Simulation summary

| Crystal | Symmetry | expt. | Theory | Result |
|---|---|---|---|---|
| In2CrZr2Se6 | C2/m | - | r²SCAN+rVV10 | average net Bader charge per In atom 0.70 e; average net Bader charge per Cr atom 1.16 e; average net Bader charge per Zr atom 1.98 e; average net Bader charge per Se atom -1.09 e |
| hexagonal AlBaSi | P6<sub>3</sub>/mmc | - | DFT (r2SCAN) | reflectivity (450 nm) 35 %; reflectivity (550 nm) 36 %; reflectivity (633 nm) 37 %; reflectivity (650 nm) 36 % |
| TiTa14Cr | Cmmm | - | DFT (r2SCAN) | minimum tantalum–chromium bond distance d<sub>min</sub> 2.79 Å; Ta–Ta nearest-neighbor distance 2.82 Å; minimum titanium–tantalum bond distance d<sub>min</sub> 2.82 Å |
| monoclinic Hf<sub>2</sub>CsBr<sub>9</sub> | P2/c | - | r²SCAN+rVV10 | bulk modulus K 13 GPa |
| triclinic CrIn<sub>2</sub>SrF<sub>8</sub> | P-1 | - | r²SCAN+U | per-atom electron population of the occupied In(5s) states 0.8; occupied In 5s band centre relative to the VBM -4.45 eV; per-atom electron population of the occupied In(5p) states 0.8; occupied In 5p band centre relative to the VBM -3.94 eV; per-atom electron population of the occupied Cr(3d) states 4.3; occupied Cr 3d band centre relative to the VBM -1.20 eV |
| orthorhombic PtBa<sub>5</sub> | Pmma | - | DFT (r2SCAN) | net spin magnetisation including spin-orbit coupling 0.34 μB per formula unit |
| monoclinic ScCs<sub>3</sub>Cl<sub>6</sub> | C2/c | - | r²SCAN+rVV10 | E<sub>hull</sub> 5 meV/atom; cohesive energy of the solid 3.94 eV/atom; ρ<sub>calc</sub> 3.33 g/cc |
| sillenite-type bismuth silicon oxide | - | band gap 3.25 eV (300 K, photocurrent excitation) | hybrid DFT (HSE06) | calculated E<sub>g</sub> (direct) 3.92 eV; calculated E<sub>g</sub>^SOC 3.24 eV; calculated E<sub>g</sub>^dir (with SOC) 3.50 eV |
| monoclinic Tl<sub>2</sub>SHCl | P2<sub>1</sub>/m | - | r²SCAN+rVV10 | per-atom electron population of the occupied Tl(6s) states 1.9; occupied Tl 6s band centre relative to the VBM -4.09 eV; per-atom electron population of the occupied Tl(6p) states 0.9; per-atom electron population of the occupied H(1s) states 0.5; occupied H 1s band centre relative to the VBM -5.06 eV; per-atom electron population of the occupied S(3p) states 4.6 |
| tetragonal GaNi<sub>2</sub>LaP | P4/nmm | - | DFT (r2SCAN) | absolute value of eQV_zz/h at the gallium nucleus 13.9 MHz; highest ν<sub>NQR</sub>(Ga) 6.94 MHz; V<sub>zz</sub> at the P nucleus 1.09 ×10²¹ V/m²; EFG asymmetry parameter η at the P site 0.00 |
| cubic Pu<sub>3</sub>CdK<sub>4</sub>O<sub>12</sub> | Im-3m | - | r²SCAN+U | calculated band gap E<sub>g</sub> 0.89 eV |
| barite-type europium(II) sulfate | - | - | DFT (r2SCAN) | per-atom electron population of the occupied O(2p) states 4.6; occupied O 2p band centre relative to the VBM -7.27 eV |
| orthorhombic Co<sub>4</sub>MgB<sub>4</sub> | Cmme | - | DFT (r2SCAN) | Drude plasma frequency 2.26 eV; RMS Fermi velocity 2.32 ×10⁵ m/s; bulk resistivity × electron mean free path 23.6 ×10⁻¹⁶ Ω m²; minimum unscreened plasma frequency 1.39 eV; ω<sub>p</sub>,max 3.33 eV; ρλ product along the best axis 11.1 ×10⁻¹⁶ Ω m² |
| orthorhombic Ru<sub>2</sub>TiSc<sub>2</sub> | Cmmm | - | DFT (r2SCAN) | E<sub>f</sub> -0.55 eV/atom |
| monoclinic Sn<sub>3</sub>CuLa<sub>3</sub> | C2/m | - | DFT (r2SCAN) | average net Bader charge per La atom 1.34 e; average net Bader charge per Cu atom -0.49 e; average net Bader charge per Sn atom -1.17 e |
| rhombohedral ErKO<sub>2</sub> | R-3m | - | DFT (r2SCAN) | average net Bader charge per K atom 0.81 e; average net Bader charge per Er atom 2.12 e; average net Bader charge per O atom -1.46 e |